Computed values

At the HSE06 level, B on Si's site with added H near the interface of SiO2 on Si0.75Ge0.25(001) strained to Si (located in Si0.75Ge0.25, interface 1 at a distance of 3.5 Å) (remark: one site in one model; not checked against measurements) shows a binding energy (positive if bound) relative to interstitial H 8.3 Å into the Si0.75Ge0.25 (Fermi level at the VBM of Si0.75Ge0.25) of 0.94 eV, a binding energy (positive if bound) relative to interstitial H 8.3 Å into the Si0.75Ge0.25 (Fermi level at mid-gap of Si0.75Ge0.25) of 0.94 eV and a binding energy (positive if bound) relative to interstitial H 8.3 Å into the Si0.75Ge0.25 (Fermi level at the CBM of Si0.75Ge0.25) of 0.02 eV.